Simulation summary

According to r2SCAN, ZrN [Fm-3m, No. 225] (stretched equally in all directions within (110), thickness unconstrained) has a biaxial elastic modulus M at small strain of 505 GPa.

According to r2SCAN, SiC [F-43m, No. 216] (stretched equally in all directions within (100), thickness unconstrained) has a biaxial elastic modulus M at small strain of 462 GPa.